First-principles data

VCr3Si8 (P4/mmm), (113) surface; r2SCAN; surface energy: 2.17 J/m²
LiAlH₄ (Pbcn, #60); HSE06; calculated band gap: 4.66 eV
MgBe₈C₃N₂ (P-3m1, #164); HSE06; calculated least direct gap: 4.42 eV
MgGe₂Bi₂ (I4₁/amd, #141); r²SCAN+rVV10; volume: 31.6 Å³ per atom
LaNiO3 (R-3c); r2SCAN; largest atomic moment: 0.98 μB; magnetisation: 0.21 T; size of the spin polarisation at Fermi level: 100 %; lead of parallel spins over the best other order: 12 meV per magnetic atom
ZrSnF6 (C2/m), no spin; r²SCAN+rVV10; energy of formation: -3.47 eV per atom
K₃Mn₅Al₂Ge₂O₁₈ (P1, #1); r2SCAN; density: 3.57 g/cm³; energy above competing phases: 39 meV/atom; cohesive energy: 5.06 eV/atom
TaFeAl2 (R3m); r2SCAN; volume: 14.6 Å³ per atom
Ca₃IrO₅ (C2/m, #12); r2SCAN; energy of formation: -2.45 eV per atom
bcc Tc; r2SCAN; energy of formation: 0.23 eV per atom
Mg₃VO₄ (P6₃/mmc, #194); r2SCAN; largest atomic moment: 2.05 μB; magnetisation: 0.00 T; lead of parallel spins over the best other order: -491 meV per magnetic atom
Li₄NiCuN₂ (P-3m1, #164), u: 8.9, double counting: fixed, bands: r2scan, kelvin: 600; r²SCAN+DMFT at 600 K with U = 8.9 eV and a fixed double counting, paramagnetic; paramagnet's largest lasting local moment along one axis by DMFT: 0.75 μB; largest instantaneous local moment along one axis by DMFT: 1.08 μB
Ba₂LaTaO₆ (C2/m, #12); r2SCAN; shear modulus: 44 GPa; Young's modulus: 118 GPa
Sb₅B₂₄O₂N₂₂Br₆F (017) surface (P1, #1); r²SCAN+rVV10; surface energy: 0.15 J/m²
Ti₂Mn₃Si (P6₃/mmc, #194); PBEsol; volume: 12.4 Å³ per atom
Cd₄Zn₇CoMo₁₂O₄₈ (C2, #5); r²SCAN+U; energy of formation: -1.78 eV per atom
FePdSnGeS₄ (Pca2₁, #29); r²SCAN+rVV10; energy of formation: -0.47 eV per atom
BaMnCrO₆ (P2₁/c, #14); r²SCAN+U; net moment: 0.00 μB per atom
V₅Mn₂Zn₃ (Pm, #6); r2SCAN; volume: 13.7 Å³ per atom
Sr2Gd2O5 (Pbam); r2SCAN; net moment: 0.00 μB per atom
MgTi₁₄O₂₅ (P1, #1); r²SCAN+U; shear modulus: 70 GPa; Young's modulus: 186 GPa
PdSc₂O₄ (Immm, #71); r2SCAN; volume: 12.5 Å³ per atom
AgTiNS (Pmn2₁, #31); r2SCAN; energy of formation: -1.05 eV per atom
Zn₂Co₃AlS₈ (100) surface (P-43m, #215), spin polarisation off; r2SCAN; surface energy: 0.80 J/m²